DFT results

We ran ωB97X-D3(BJ) on the protonolysis reaction RuCl4 + CH3CH(CH3)OH → Ru(CH3CH(CH3)O)Cl3 + HCl in the gas phase and found that its internuclear distance of the reacting H–O bond in the second reactant is 0.96 Å and its Mayer's bond order for the reacting hydrogen-oxygen bond in the second-listed reactant is 0.98.